DFT results

Within r2SCAN, CrMn2Pd [I-4m2] is found to have a formation enthalpy of -0.22 eV atom⁻¹. Within r²SCAN+U, LiFeGeO4 [Pc] is found to have a formation enthalpy of -1.90 eV atom⁻¹. PZn [Pbca] (no spin) was studied in r²SCAN+rVV10, where its formation enthalpy equals -0.25 eV atom⁻¹. SrCaSc2O5 [Pmc21] (no spin) was studied in r2SCAN, where its formation enthalpy equals -3.51 eV atom⁻¹.